Simulation summary

RPBE on rescaled r2SCAN geometries gives the H_i-N_i defect pair in Nb [Im-3m] (108-site supercell, 3.31 Å apart, sharing 1 host neighbour, H beside 4 Nb, N beside 6 Nb) (remark: not checked against measurements; the interaction reaches far, so further shells and periodic images may matter) a pair binding energy (positive when binding is favorable) of -0.112 eV. PBE0-D3(BJ)//ωB97X-D3(BJ) predicts that the gas-phase protolysis Ta(CH3O)3Cl2 + CH3OH → Ta(CH3O)4Cl + HCl (remark: the same calculation in ωB97M-V missed its lab check on transition metals' reaction enthalpies) has a ΔH_rxn at 298 K of 10.5 kJ/mol. r2SCAN on r2SCAN+rVV10 geometries predicts that a surface O atom (bonded to 3 Zr, and to Ta of the adsorbate; 0.8 Å below the adsorbate-free surface's top heavy atom) beside the adsorbed product of the step O-H* + TaCl5 → O-TaCl4* + HCl on hydroxylated (-111) surface of monoclinic ZrO2 with 4.5 bridging OH groups per nm² (coverage 0.75 per nm²) (remark: the product may have lower forms) has a ground-state q_Bader(O) of -1.28 e and a q_Bader(O) with the core hole (hole charge included) of -0.81 e. HSE gives the Al–vacancy complex (Al_Hf–V_O) in baddeleyite-type HfO2 (on the O site with 4 Hf neighbours at a mean 2.20 Å, net spin 0 μB at charge -1 and 1 μB at charge -2) (remark: the pair isn't bound at some charges) a generalized coordinate change ΔQ, charge states -1/-2 of 2.35 amu^½ Å and a maximum displacement of any atom between the q = -1 and q = -2 geometries of 0.17 Å.